Computed values

## C (Fd-3m), In migration by the vacancy mechanism, path: the lowest for long-range travel, on C's site, paired with a vacancy of C, charge -2
r²SCAN results
remark: depends on the cell's size; this method missed its lab check
migration barrier at a hydrostatic volumetric strain of -1.5%: 10.299 eV
migration barrier at a hydrostatic volumetric strain of +1.5%: 9.771 eV
migration energy at -2% biaxial strain in the (001) plane for the most favorable orientation: 9.832 eV
migration energy at +2% biaxial strain in the (001) plane for the most favorable orientation: 9.022 eV
E_m under [110] uniaxial stress at -1% strain (most favourable orientation): 9.884 eV
E_m under [110] uniaxial stress at +1% strain (most favourable orientation): 9.941 eV

## bixbyite indium oxide, interstitial vanadium diffusion, path: the lowest for long-range travel, charge +3
r²SCAN results
remark: the supercell may bias an open shell's anisotropy; a doubtful electronic state; it may have changed its form; not checked against measurements
migration barrier at a hydrostatic volumetric strain of -1.5%: 1.701 eV
migration energy at -2% biaxial strain in the (001) plane for the most favorable orientation: 1.463 eV
E_m under [110] uniaxial stress at -1% strain (most favourable orientation): 1.462 eV

## rhombohedral lanthanum aluminate, Fe(i) diffusion, path: the lowest for long-range travel along one line, charge +3
r²SCAN results
remark: rough, as the host's stress is far from linear; a rival form or path lies close; the supercell may bias an open shell's anisotropy; a doubtful electronic state; not checked against measurements
migration barrier at a hydrostatic volumetric strain of -1.5%: 2.385 eV
migration barrier at a hydrostatic volumetric strain of +1.5%: 2.181 eV
migration energy at +2% biaxial strain in the (001) plane: 1.837 eV

## BN (F-43m), Ag migration by the interstitial mechanism, path: the lowest for long-range travel, charge 0
r²SCAN results
remark: not checked against measurements
migration barrier at a hydrostatic volumetric strain of -1.5%: 2.957 eV
migration barrier at a hydrostatic volumetric strain of +1.5%: 2.953 eV
migration energy at -2% biaxial strain in the (001) plane for the most favorable orientation: 3.413 eV
migration energy at +2% biaxial strain in the (001) plane for the most favorable orientation: 3.188 eV
E_m under [110] uniaxial stress at -1% strain (most favourable orientation): 2.873 eV
E_m under [110] uniaxial stress at +1% strain (most favourable orientation): 2.778 eV

## MgO (Fm-3m), Pt migration by the interstitial mechanism, path: the lowest for long-range travel, charge +2
r²SCAN results
remark: not checked against measurements
migration barrier at a hydrostatic volumetric strain of -1.5%: 0.790 eV
migration barrier at a hydrostatic volumetric strain of +1.5%: 0.817 eV
migration energy at -2% biaxial strain in the (001) plane for the most favorable orientation: 0.881 eV
migration energy at +2% biaxial strain in the (001) plane for the most favorable orientation: 1.295 eV
E_m under [110] uniaxial stress at -1% strain (most favourable orientation): 0.841 eV
E_m under [110] uniaxial stress at +1% strain (most favourable orientation): 0.909 eV

## hexagonal lanthanum oxide, Pt(i) diffusion, path: the lowest for long-range travel within one plane, charge 0
r²SCAN results
remark: a rival form or path lies close; not checked against measurements
migration barrier at a hydrostatic volumetric strain of -1.5%: 1.016 eV
migration barrier at a hydrostatic volumetric strain of +1.5%: 1.077 eV
migration energy at -2% biaxial strain in the (001) plane: 0.981 eV
migration energy at +2% biaxial strain in the (001) plane: 1.091 eV
E_m under [100] uniaxial stress at -1% strain (most favourable orientation): 1.109 eV
E_m under [100] uniaxial stress at +1% strain (most favourable orientation): 1.076 eV

## argutite (germanium dioxide), Pt(i) diffusion, path: the lowest for long-range travel along one line, charge +2
r²SCAN results
remark: a rival form or path lies close; not checked against measurements
migration barrier at a hydrostatic volumetric strain of -1.5%: 1.619 eV
migration barrier at a hydrostatic volumetric strain of +1.5%: 1.600 eV
migration energy at +2% biaxial strain in the (001) plane: 0.939 eV
E_m under [100] uniaxial stress at -1% strain (most favourable orientation): 1.688 eV
E_m under [100] uniaxial stress at +1% strain (most favourable orientation): 1.545 eV

## wurtzite beryllium oxide, Pt(i) diffusion, path: the lowest for long-range travel within one plane, charge 0
r²SCAN results
remark: a rival form or path lies close; not checked against measurements
migration barrier at a hydrostatic volumetric strain of -1.5%: 1.153 eV
migration barrier at a hydrostatic volumetric strain of +1.5%: 1.176 eV
migration energy at +2% biaxial strain in the (001) plane: 1.284 eV
E_m under [100] uniaxial stress at -1% strain (most favourable orientation): 1.206 eV
E_m under [100] uniaxial stress at +1% strain (most favourable orientation): 1.213 eV

## cubic Sc2O3 (Ia-3), K migration by the interstitial mechanism, path: the lowest for long-range travel, charge +1
r²SCAN results
remark: a rival form or path lies close; not checked against measurements
migration barrier at a hydrostatic volumetric strain of -1.5%: 2.038 eV
migration barrier at a hydrostatic volumetric strain of +1.5%: 1.849 eV
migration energy at -2% biaxial strain in the (001) plane for the most favorable orientation: 1.947 eV
migration energy at +2% biaxial strain in the (001) plane for the most favorable orientation: 1.634 eV
E_m under [110] uniaxial stress at -1% strain (most favourable orientation): 1.906 eV
E_m under [110] uniaxial stress at +1% strain (most favourable orientation): 1.847 eV

## cubic yttrium oxide (Ia-3), As(i) diffusion, path: the lowest for long-range travel, charge +3
r²SCAN results
remark: not checked against measurements
migration barrier at a hydrostatic volumetric strain of -1.5%: 2.098 eV
migration barrier at a hydrostatic volumetric strain of +1.5%: 1.913 eV
migration energy at -2% biaxial strain in the (001) plane for the most favorable orientation: 2.034 eV
migration energy at +2% biaxial strain in the (001) plane for the most favorable orientation: 1.726 eV
E_m under [110] uniaxial stress at -1% strain (most favourable orientation): 1.986 eV
E_m under [110] uniaxial stress at +1% strain (most favourable orientation): 1.928 eV

## CuAu-I ordered InGaAs2 (P-4m2), Se migration by the vacancy mechanism, an ordered alloy, path: the lowest for long-range travel within one plane, on As's site, paired with a vacancy of As, charge +2
r²SCAN results
remark: the pair may not be bound; a rival form or path lies close; not checked against measurements
migration barrier at a hydrostatic volumetric strain of -1.5%: 2.504 eV
migration barrier at a hydrostatic volumetric strain of +1.5%: 2.385 eV
migration energy at -2% biaxial strain in the (001) plane: 2.723 eV
migration energy at +2% biaxial strain in the (001) plane: 2.148 eV
diffusion barrier for the most favourable orientation under uniaxial loading along [100] of the tetragonal unit cell, strain -1%: 2.550 eV
diffusion barrier for the most favourable orientation under uniaxial loading along [100] of the tetragonal unit cell, strain +1%: 2.412 eV